Computed values

Crystal, System, Functional, Remark, Result
bare m-HfO2(-111) surface, "one impact of a neutral 25 eV Ar atom, incident along the normal, aimed at a point 0.1 Å from the highest Hf atom, on a line that passes 1.69 Å from O at the top and 0.10 Å from Hf 0.9 Å below the top, slab at 0 K", r2SCAN molecular dynamics, "not checked against measurements; the total energy wasn't well conserved; one trajectory, not a mean", Ar kinetic energy after reflection 11.40 eV; energy ratio E1/E0 of the scattered Ar projectile 45.6 %
OCH3-functionalized α-cristobalite SiO2(101) at 4.9 nm⁻², "one impact of a neutral 25 eV Ar atom, incident along the normal, aimed at a point 0.1 Å from the highest Si atom, on a line that passes 1.24 Å from H 1.9 Å above the top and 1.33 Å from C 0.8 Å above the top, slab at 0 K", r2SCAN molecular dynamics, "not checked against measurements; the total energy wasn't well conserved; one trajectory, not a mean", Ar kinetic energy after reflection 1.93 eV; energy ratio E1/E0 of the scattered Ar projectile 7.7 %
"bare Si(100), with buckled dimers (p(2×2))", "one impact of a neutral 50 eV Ar atom, incident along the normal, on a line that passes 1.31 Å from Si 0.7 Å below the top and 0.90 Å from Si 1.4 Å below the top, slab at 0 K", r2SCAN molecular dynamics, "not checked against measurements; the slab is thin for this impact; one trajectory, not a mean", Ar kinetic energy after reflection 1.96 eV; energy ratio E1/E0 of the scattered Ar projectile 3.9 %; θ_out of reflected Ar w.r.t. the surface normal 16 deg; total scattering angle of reflected Ar with respect to the incident beam direction 164 deg